DFT (r2SCAN) run on zinc-blende AlP, Hᵢ defect, defect charge of -1 finished: distance from H to Al (the 2 nearest Al) = 1.93 Å, stretching force constant between H and Al (the 2 nearest Al) = 0.2 eV/Å², distance from H to Al (the 3rd to 4th nearest Al) = 2.42 Å, stretching force constant between H and Al (the 3rd to 4th nearest Al) = -1.0 eV/Å², distance from H to P (the nearest P) = 2.70 Å, stretching force constant between H and P (the nearest P) = 1.8 eV/Å²